Ho3Au3Sb4 (space group I-43d), at 300 K | r²SCAN | frequency below which heat is carried in 100 nm grains (50%): 32 cm-1 | frequency below which heat is carried in 100 nm grains (90%): 89 cm-1
CsMnP (space group P4/nmm) | r2SCAN+rVV10 | mean phonon frequency (Cs): 68 cm-1 | mean phonon frequency (Mn): 171 cm-1 | mean phonon frequency (P): 238 cm-1
Hf2Ni (space group I4/mcm) | r²SCAN | mean on site force constant (Hf): 119 N/m | mean on site force constant (Ni): 108 N/m
ordered AgInTe1.5S0.5 (space group C2), calculated at 300 K | r2SCAN+rVV10 | lattice thermal conductivity (a): 0.88 W/(m K) | lattice thermal conductivity (b): 0.88 W/(m K) | lattice thermal conductivity (c): 0.82 W/(m K)